Calculated properties

## Sr3YMg4 (space group P4/mmm), (001) surface, ending in Mg over Sr and, on the other side, ending in Sr over Mg and Y
r²SCAN results
mean surface energy: 0.63 J/m²
mean tensile surface stress averaged over directions: 0.7 N/m

## BaAs2 (space group No. 7), arsenic-site tellurium, at (0.9, 0.35, 0.71), Wyckoff 2a
r2SCAN+rVV10 with HSE06 band edges results
transition level above valence band (+1/0): 0.58 eV
transition level below conduction band (+1/0): 0.25 eV
transition level above valence band (0/-1): 0.62 eV
transition level below conduction band (0/-1): 0.21 eV

## YAl3N4 (space group No. 8), yttrium vacancy
HSE06 results
emission width at 300 K (hole capture at charge -1): 0.75 eV

## wurtzite AlN (space group No. 186), hydrogen–vacancy defect pair (H_i–V_Al)
HSE06 results
remark: v_Al can rearrange into a lower defect
binding energy (positive if they attract) (v_Al(0) + H_i(+1) → v_Al–H_i(+1)): 2.55 eV
binding energy (positive if they attract) (v_Al(-1) + H_i(+1) → v_Al–H_i(0)): 3.53 eV
binding energy (positive if they attract) (v_Al(-2) + H_i(+1) → v_Al–H_i(-1)): 4.05 eV
binding energy (positive if they attract) (v_Al(-3) + H_i(+1) → v_Al–H_i(-2)): 4.60 eV

## Ni2InSbO6 (space group R3)
r2SCAN+U results
nearest neighbours (Sb–O): 1.98 Å
nearest neighbours (Ni–O): 2.03 Å
nearest neighbours (In–O): 2.10 Å

## (101)-oriented Zr3Cu4Si6 surface (space group No. 139), outermost layer Si, subsurface Zr and, on the other side, outermost layer Si, subsurface Cu and Zr
r²SCAN results
mean surface energy: 2.03 J/m²
mean tensile surface stress averaged over directions: 1.3 N/m

## tetragonal Mg2TiO4, magnesium antisite on the titanium site
r2SCAN with HSE06 band edges results
remark: further charges may be stable
zero phonon line (electron capture at charge -1): 3.07 eV
relaxation energy (electron capture at charge -1): 1.11 eV
mean phonon energy (electron capture at charge -1): 62 meV
lower bound on the Huang Rhys factor (electron capture at charge -1): 17.9
classical barrier to nonradiative capture (electron capture at charge -1): 0.87 eV
emission peak if radiative (electron capture at charge -1): 1.96 eV

## In2Bi (space group P63/mmc), (10-10) surface, ending in 2 In over InBi
r2SCAN+rVV10 results
work function: 3.9 eV

## (10-1)-oriented NaH2AsO4·H2O surface (space group No. 11), outermost layer O, subsurface H and H, from the bulk band edges
r2SCAN+rVV10 results
electron affinity: 3.3 eV

## Ca2ZrS4 (space group Pbam), (010) surface, ending in S over Zr, from the bulk band edges
HSE06 results
electron affinity: 4.4 eV

## (101)-oriented AgCuGa2Se4 surface (space group No. 82), outermost layer Ag, subsurface Se and Cu, from the bulk band edges
HSE06 results
ionization potential: 5.6 eV

## SrMg3TiN4 (space group No. 88), magnesium antisite on the strontium site
r2SCAN with HSE06 band edges results
unpaired electrons (charge +1): 1
unpaired electrons (charge 0): 0.00
unpaired electrons (charge -1): 1

## (001)-oriented α-LiNbWO6 surface, outermost layer Li, subsurface 2 O
r²SCAN results
outer atoms move out from slab middle (Li): -0.24 Å

## Ir0.367Ga0.633As (space group No. 216), random-alloy phase
r²SCAN results
mean nearest neighbour distances (Ga–As): 2.46 Å
mean nearest neighbour distances (Ir–As): 2.38 Å

## Bi4Se3S3 (space group Pmc21), S on Bi's site, site 2b at 0.5 0.21 0.65, in the growth that favours it most
r2SCAN+rVV10 with HSE06 band edges results
remark: further charges may be stable
formation energy with Fermi level in mid gap: 1.14 eV

## (110)-oriented chalcopyrite MgSiP2 surface, outermost layer P, subsurface MgSi
r²SCAN results
outer atoms move out from slab middle (P): 0.23 Å